Task: estimate the r²SCAN+rVV10 shifted to the HSE06 gap result for C8H14CdO12 [No. 2].
Answer: refractive index at long wavelengths 1.64, electronic permittivity 2.69, refractive index at 589 nm 1.67, birefringence at long wavelengths 0.364, birefringence at 589 nm 0.403 and Abbe number 33

Q: What does r²SCAN+rVV10 shifted to the HSE06 gap give for Rb2Li2PuSe4 [C2/m]?
A: The refractive index at long wavelengths is 2.32, the electronic permittivity is 5.37, the refractive index at 589 nm is 2.58, the birefringence at long wavelengths is 0.263, the birefringence at 589 nm is 0.315 and the onset of direct absorption at 1 per μm is 1.65 eV.